Calculated properties

Within r²SCAN, an O atom (bonded to 4 Zn; 3.66 Å from the defect) at interstitial H (charge -1; as a hydroxyl; nearest metals Zn at 2.2 Å, Zn at 2.4 Å, In at 2.5 Å, Zn at 2.7 Å and In at 2.7 Å) in amorphous In-Ga-Zn oxide (In:Ga:Zn = 5:1:6) (remark: not checked against measurements; a learned potential made the glass; it may ionize in a larger cell; metals trap two of the electrons, and in HSE06 such forms are almost never as stable as charge +1; without the cell's charged background, about 0.2 eV higher per unit of positive charge; with the core hole its sign may differ) is found to have an initial-state O 1s core-level binding energy shift relative to the O average in the defect-free film of -0.30 eV and an O 1s binding energy shift in the initial-state approximation, relative to the same atom without the defect of -0.17 eV.